compound & symmetry & system & theory & result \\
\hline
Mn₂SiGe & P2₁ & - & SevenNet-l3i5 (machine-learned potential) & bulk modulus 154 GPa \\
InAs & - & (110) film, about 9 Å thick, with Sb for the outermost As & DFT (LDA) & ionization energy 4.61 eV \\
TiAl3-type Ga₃Nb & - & - & DFT-PBE & energy of formation -0.32 eV/atom \\
In₄TeSe₂S & Pm & - & LAK & calculated smallest direct gap 1.007 eV \\